First-principles data

Hf3C2O (space group C2/m)
functional: r²SCAN
N(EF) with SOC: 0.24 per eV per atom
atomisation energy per atom including spin-orbit effects: 7.69 eV per atom

SrNiSn3 (space group Cmmm)
functional: r²SCAN
bare plasma frequency ωpl: 3.98 eV
rms electron group velocity at EF: 6.36 ×10⁵ m/s
product of resistivity and mean free path: 21.2 ×10⁻¹⁶ Ω m²
minimum unscreened plasma frequency: 2.50 eV
maximum Drude plasma frequency: 4.81 eV
resistivity scaling figure of merit ρλ for the best axis: 15.7 ×10⁻¹⁶ Ω m²